Simulation summary

formula & symmetry & system & method & density of states within about 0.4 eV of the Fermi level [states/eV per atom] & net spin moment of the cell [μB] & largest spin moment on one atom [μB] \\
\hline
NbWS2Se2 & P-6m2 & V substituting for Nb, 1 in 4 & DFT-LDA & 0.405 & 0.000 & 0.000 \\